DFT results

Compound	Case	Theory	Remark	Result
CH2OH(a) → CH2(a) + OH(a) on the ruthenium (10-11) surface	-	rev-vdW-DF2	this method missed its lab check	activation energy (Ea) relative to the adsorbed reactant state 0.47 eV
*CHNH → *CNH + *H over Mo(321)	-	rev-vdW-DF2	this method missed its lab check	activation energy (Ea) relative to the adsorbed reactant state 0.54 eV
splitting of adsorbed CH into carbon and hydrogen adatoms on the (111) surface of iridium precovered with 7.8 CH per square nanometer	supercell area of 1.03 nm²	rev-vdW-DF2	this method missed its lab check on clean surfaces' barriers	activation energy (Ea) relative to the adsorbed reactant state 1.30 eV; activation barrier for the back reaction starting from separately adsorbed products 0.45 eV; transition-state destabilization relative to the clean surface, both energies referenced to the gas (positive = less stable) 0.83 eV
decomposition of adsorbed cyclo[C(CH3)(SiI3)CHCHCHCH] to adsorbed cyclo[C(CH3)(SiI2)CHCHCHCH] and adsorbed I on Si-terminated PtSi(011) (cell axes b < a < c)	-	RPBE//rev-vdW-DF2	-	activation energy (Ea) relative to the adsorbed reactant state 0.57 eV; Ea,app (from the gas-phase reactant) 0.21 eV
SiF4(a) → SiF3(a) + F(a) on the Si-terminated (111) face of CoSi2	-	rev-vdW-DF2	this method missed its lab check	activation energy (Ea) relative to the adsorbed reactant state 1.04 eV; Ea,app (from the gas-phase reactant) 0.84 eV
decomposition of surface-bound Rh(cyclo-CCHCHCHCH) to adsorbed Rh and adsorbed cyclo-CCHCHCHCH on rhodium (211)	-	RPBE//rev-vdW-DF2	-	activation energy (Ea) relative to the adsorbed reactant state 0.87 eV
dissociation of adsorbed CHCCHCHC into adsorbed CCHCHC and CH on Si-terminated C49 TiSi2(021) (lattice parameters a < c < b)	-	r²SCAN+rVV10//rev-vdW-DF2	the same calculation in rev-vdW-DF2 missed its lab check; the barrier may be too low, as DFT didn't follow the whole path	activation energy (Ea) relative to the adsorbed reactant state 1.62 eV
dissociation of adsorbed Al(N(CH3)2)3 into adsorbed Al(N(CH3)2)2 and N(CH3)2 on Al/Co-terminated CoAl(110)	-	RPBE//rev-vdW-DF2	the program warned about an electronic state; the barrier may be far too high, as the path may not begin at the reactant's lowest pose	activation energy (Ea) relative to the adsorbed reactant state 0.65 eV; Ea,app (from the gas-phase reactant) -0.03 eV
splitting of CH3C(C)CH* into CH3CC* + CH* on the mixed aluminum/nickel-terminated NiAl(110) surface	-	optB88-vdW//rev-vdW-DF2	the same calculation in rev-vdW-DF2 missed its lab check	activation energy (Ea) relative to the adsorbed reactant state 1.17 eV
the reaction SiClI2* → SiI2* + Cl* on Si-terminated tetragonal MoSi2(112)	-	rev-vdW-DF2	this method missed its lab check; the saddle is mainly another motion than the bond's breaking	activation energy (Ea) relative to the adsorbed reactant state 0.20 eV
the reaction CH3N(CH)CHCHNCH3* → CH3NCHCH* + CH3NCH* on Co/Si-terminated CoSi(100)	-	r²SCAN+rVV10//rev-vdW-DF2	the same calculation in rev-vdW-DF2 missed its lab check; the slab's lower magnetic state isn't used	activation energy (Ea) relative to the adsorbed reactant state 1.13 eV
the reaction Ti(CH3)* → Ti* + CH3* on Si-terminated TiSi(210) (axes b < c < a)	-	optB88-vdW//rev-vdW-DF2	the same calculation in rev-vdW-DF2 missed its lab check	activation energy (Ea) relative to the adsorbed reactant state 1.00 eV
reaction cyclo[CH2CH2CHCHCH]* → CpH* + H* on Al-terminated γ-TiAl(110)	-	optB88-vdW//rev-vdW-DF2	the same calculation in rev-vdW-DF2 missed its lab check	activation energy (Ea) relative to the adsorbed reactant state 0.97 eV
reaction AlH(CH3)2* → Al(CH3)2* + H* on Al-terminated θ-CuAl2(001) precovered with 15.7 Al per nm²	supercell area of 1.46 nm²	optB88-vdW//rev-vdW-DF2	the same calculation in rev-vdW-DF2 missed its lab check on clean surfaces' barriers; the surface itself rearranges	activation energy (Ea) relative to the adsorbed reactant state 0.37 eV; activation barrier for the back reaction starting from separately adsorbed products 0.18 eV; Ea,app (from the gas-phase reactant) -1.05 eV; transition-state destabilization relative to the clean surface, both energies referenced to the gas (positive = less stable) 0.08 eV
*CH3N(CH3)CH2C(CH3)(O)O → *CH3N(CH3)CH2C(CH3)O + *O over Cu(111)	-	r²SCAN+rVV10//rev-vdW-DF2	the same calculation in rev-vdW-DF2 missed its lab check; the top lies below the separated reactants or products	activation energy (Ea) relative to the adsorbed reactant state 0.35 eV